We ran r2SCAN+rVV10 on Rh/1T-HfSe2 monolayer with one upper-face Se monovacancy (one Rh atom, no substrate) (remark: this method missed its lab check; may not be converged) and found that its saddle-point energy for passing through, measured from the free-atom limit is -4.74 eV, its energy of the penetration transition state referenced to bulk Rh is 1.05 eV and its ΔE_TS for passing through the sheet (ref. adatom on pristine sheet) is -0.64 eV.